Simulation summary

Calculations on nitrogen-site carbon (C_N) (site 4 of 6) in monoclinic Al3B5N8 (Cm, #8) (on 1 of 16 sublattice sites) with LDA (remark: doubtful) yield a total magnetic moment per cell of 0.500 μB and a largest local spin magnetic moment μ_spin of 0.291 μB.

Calculations on yttrium-site calcium (Ca_Y) in scheelite-type YAsO4 (I4_1/a, #88) (on 1 of 4 sublattice sites) with WC yield a total magnetic moment per cell of 0.997 μB and a largest local spin magnetic moment μ_spin of 0.054 μB.

Calculations on a neutral missing cesium atom (v_Cs) in cubic Cs2CdPbF6 (Fm-3m, #225) (40-atom simulation cell) with LDA (remark: doubtful) yield a total magnetic moment per cell of 0.230 μB and a largest local spin magnetic moment μ_spin of 0.022 μB.

With PBE, we obtain for oxygen-site nitrogen (N_O) (site 1 of 3) in monoclinic MgZnGeO4 (C2/m, #12) (doped with 4.17% nitrogen) a total magnetic moment per cell of 0.999 μB and a largest local spin magnetic moment μ_spin of 0.383 μB.

Calculations on magnesium-site aluminum (Al_Mg) in ilmenite MgTiO3 (on 1 of 8 sublattice sites) with SCAN yield a total magnetic moment per cell of 1 μB and a largest local spin magnetic moment μ_spin of 0.149 μB.

With PBEsol, we obtain for monoclinic Si6CN7 (Pm, #6) (dopants close together) (remark: doubtful) a total magnetic moment per cell of 2 μB.

With PBE, we obtain for silicon-site aluminum (Al_Si) in β-Si3N4 (on 1 of 12 sublattice sites) (remark: doubtful: the moment doesn't fit the electron count, so bands are partly filled on this k-mesh) a total magnetic moment per cell of 0.776 μB and a largest local spin magnetic moment μ_spin of 0.134 μB.

Calculations on oxygen-site fluorine (F_O) (next to 5 Li and 1 Mo) in monoclinic Li6GeMoO8 (P2, #3) (doped with 6.25% fluorine) with PBEsol yield a total magnetic moment per cell of 1 μB and a largest local spin magnetic moment μ_spin of 0.748 μB.

With LDA, we obtain for a neutral H vacancy in α-ScHO2 (Pnma) (32-atom cell) a total magnetic moment per cell of 1 μB and a largest local spin magnetic moment μ_spin of 0.552 μB.

With LDA, we obtain for Ag substituting for Si (site 2 of 2) in GeSi3O8 (Cmmm) (1 in 6) (remark: doubtful) a total magnetic moment per cell of 0.500 μB and a largest local spin magnetic moment μ_spin of 0.184 μB.

Calculations on a neutral missing aluminum atom (v_Al) (site 1 of 3) in rhombohedral ordered Ga0.5Al1.5O3 (R3, #146) (40-atom simulation cell) with PBEsol yield a total magnetic moment per cell of 2.999 μB and a largest local spin magnetic moment μ_spin of 0.336 μB.

Calculations on a neutral In vacancy in InAlO3 (C2/m) (30-atom cell) with PBEsol yield a total magnetic moment per cell of 2.999 μB and a largest local spin magnetic moment μ_spin of 0.534 μB.

With PBE, we obtain for N substituting for Se in MoSeTe (P-6m2) (1 in 8) (remark: doubtful: the moment doesn't fit the electron count, so bands are partly filled on this k-mesh) a total magnetic moment per cell of 0.718 μB and a largest local spin magnetic moment μ_spin of 0.141 μB.

Calculations on O substituting for P (next to 1 B) in Al3B2P2As3 (R3m) (1 in 6) with HSE06 (remark: doubtful) yield a total magnetic moment per cell of 0.497 μB and a largest local spin magnetic moment μ_spin of 0.018 μB.

Calculations on a neutral missing indium atom (v_In) (site 2 of 2) in trigonal InGaAlN3 (P3m1, #156) (36-atom simulation cell) with r2SCAN+D3(BJ) yield a total magnetic moment per cell of 2.999 μB and a largest local spin magnetic moment μ_spin of 0.291 μB.

Calculations on fluorine-site oxygen (O_F) in rhombohedral RhF3 (R-3c, #167) (doped with 16.7% oxygen) with vdW-DF-cx yield a total magnetic moment per cell of 1 μB and a largest local spin magnetic moment μ_spin of 0.434 μB.

With r2SCAN, we obtain for zinc-site vanadium (next to 1 Se and 3 Te) in trigonal ordered Cd0.5Zn0.5Se0.5Te0.5 (P3m1, #156) (on 1 of 8 sublattice sites) (remark: doubtful: the moment doesn't fit the electron count, so bands are partly filled on this k-mesh) a total magnetic moment per cell of 2.889 μB and a largest local spin magnetic moment μ_spin of 2.417 μB.

With LDA, we obtain for a neutral missing magnesium atom (v_Mg) (site 1 of 3) in trigonal ordered Mg0.5Zn0.5O (P3m1, #156) (36-atom simulation cell) (remark: doubtful: the moment doesn't fit the electron count, so bands are partly filled on this k-mesh) a total magnetic moment per cell of 1.682 μB and a largest local spin magnetic moment μ_spin of 0.345 μB.

With r2SCAN, we obtain for triclinic Y6Sc6In3Si2N13 (P1, #1) (distant dopant pair) (remark: doubtful) a total magnetic moment per cell of 0.471 μB and a largest local spin magnetic moment μ_spin of 0.241 μB.

With PBE0, we obtain for selenium-site bromine (Br_Se) in trigonal ordered InTe0.5Se0.25S0.25 (P3m1, #156) (on 1 of 4 sublattice sites) (remark: doubtful) a total magnetic moment per cell of 0.000 μB and a largest local spin magnetic moment μ_spin of 0.000 μB.

Calculations on P substituting for Se (site 2 of 2) in In4TeSe2S (P3m1) (25% P) with PBE+D3(BJ) (remark: doubtful) yield a total magnetic moment per cell of 0.141 μB and a largest local spin magnetic moment μ_spin of 0.031 μB.

Calculations on nitrogen-site carbon (C_N) (next to 1 In, 2 Sc and 3 Y) in tetragonal ordered YSc0.5In0.5N2 (I-4m2, #119) (on 1 of 16 sublattice sites) with PBE (remark: doubtful) yield a total magnetic moment per cell of 0.405 μB and a largest local spin magnetic moment μ_spin of 0.113 μB.

With PBE+D3(BJ), we obtain for a neutral missing sulfur atom (v_S) (next to 3 Hf) in trigonal ordered Hf0.5Zr0.5S2 (P-3m1, #164) (biaxial ε_∥ = +1.5% on (0001), 24 atoms/cell) (remark: doubtful: the moment doesn't fit the electron count, so bands are partly filled on this k-mesh) a total magnetic moment per cell of 1.091 μB and a largest local spin magnetic moment μ_spin of 0.152 μB.

Calculations on Mg substituting for Y in M-YTaO4 (C2/c) (1 in 4) with r2SCAN yield a total magnetic moment per cell of 1 μB and a largest local spin magnetic moment μ_spin of 0.156 μB.

Calculations on a neutral manganese antisite on the selenium site (Mn_Se) in orthorhombic MnSeO4 (Cmcm, #63) (36-atom simulation cell) with RPBE (remark: not the ground state) yield a total magnetic moment per cell of 31 μB and a largest local spin magnetic moment μ_spin of 4.299 μB.

Calculations on oxygen-site phosphorus (P_O) (site 2 of 3) in rhombohedral CaMg4O5 (R-3m, #166) (doped with 6.67% phosphorus) with PBE yield a total magnetic moment per cell of 1 μB and a largest local spin magnetic moment μ_spin of 0.684 μB.

Calculations on silver-site cobalt (Co_Ag) in chalcopyrite AgAlS2 (on 1 of 8 sublattice sites) with PBEsol yield a total magnetic moment per cell of 2 μB and a largest local spin magnetic moment μ_spin of 1.673 μB.

With PBE, we obtain for sulfur-site arsenic (As_S) in orthorhombic K2MnS2 (Ibam, #72) (doped with 12.5% arsenic) (remark: not the ground state) a total magnetic moment per cell of 19 μB and a largest local spin magnetic moment μ_spin of 4.040 μB.

With PBE, we obtain for barium-site rubidium (Rb_Ba) in cubic Ba2TiPbO6 (Fm-3m, #225) (on 1 of 6 sublattice sites) (remark: doubtful) a total magnetic moment per cell of 0.352 μB and a largest local spin magnetic moment μ_spin of 0.034 μB.

Calculations on oxygen-site fluorine (F_O) in antifluorite K2O (on 1 of 8 sublattice sites) with r2SCAN (remark: doubtful) yield a total magnetic moment per cell of 0.081 μB and a largest local spin magnetic moment μ_spin of 0.001 μB.

Calculations on O substituting for F in Mn2NF (R-3m) (1 in 7) with HSE06 (remark: not the ground state; doubtful: the cells may be in different spin or electronic states, so their differences needn't come from the stated change) yield a total magnetic moment per cell of 51 μB and a largest local spin magnetic moment μ_spin of 4.034 μB.

Calculations on germanium-site indium (In_Ge) (site 3 of 5) in monoclinic ordered Ge2.5Si0.5N4 (Pm, #6) (doped with 20% indium) with PBEsol (remark: doubtful) yield a total magnetic moment per cell of 0.304 μB and a largest local spin magnetic moment μ_spin of 0.040 μB.